Calculated properties

With r2SCAN+rVV10, we obtain for AgGa4SnSb3 in P-43m a formation energy per atom of -0.03 eV atom⁻¹.
Calculations on Mg2Be9Si2 in I4/mcm with r2SCAN meta-GGA yield a net spin moment of 0.00 μB/atom.
Calculations on FeAlGe2 in P-3m1 with r2SCAN meta-GGA yield a formation energy per atom of -0.02 eV atom⁻¹.
Calculations on LiMnFeIrPt2 in P4/mmm with r2SCAN meta-GGA yield an incompressibility of 139 GPa.
Calculations on LaAgMgSe3 in Pmmn with r2SCAN+rVV10 yield a calculated band gap of 0.26 eV.
With r2SCAN meta-GGA, we obtain for the Ba3Fe4Pd2As6(001) surface in I4/mmm a surface formation energy of 0.65 J m-2.
With r2SCAN+rVV10, we obtain for the (110) surface of Cs2Cd3S6 in C2/c a surface formation energy of 0.29 J m-2.
With r2SCAN+U, we obtain for Cu2MoO5 in P21/c a formation energy per atom of -1.35 eV atom⁻¹.
With HSE06 hybrid DFT, we obtain for TiTcO4 in I41md a calculated band gap of 1.75 eV.
Calculations on GeSeS2 in P212121 with HSE06 hybrid DFT yield a calculated minimum vertical gap between the valence and conduction bands of 2.44 eV.
With r2SCAN meta-GGA, we obtain for NdY2ZrCr6Mn2Al6C6 in Cm an elastic shear modulus of 99 GPa and a Young's modulus (Y) of 234 GPa.
With r2SCAN meta-GGA, we obtain for the MgTiN2(10-14) surface in R-3m a surface formation energy of 1.21 J m-2.